Computed values

PBEsol ΔSCF on r2SCAN+rVV10 geometries run on hydroxylated alpha-phase Al₂O₃ (0001) with 15.3 × 10¹⁴ bridging OH groups per cm², Al atom (in C4H10Al; bonded to 2 C, and to 2 O of the surface) of the adsorbed product of the step O-H* + AlEt3 → O-AlEt2* + C2H6, coverage = 0.73/nm2 (remark: not checked against measurements; the product may have lower forms) finished: Al 2p3/2 core-level shift relative to Al bonded to 3 C in gas-phase AlEt3 = -1.94 eV